Cu-for-Si substitution at the (011) twin boundary of MnP-structure NiSi, 1.51 solutes per nm² of boundary by RPBE (remark: not checked against measurements; the solute's site lies off the boundary plane) → most-stable-site segregation energy, bulk NiSi same-site reference, negative when bound 0.10 eV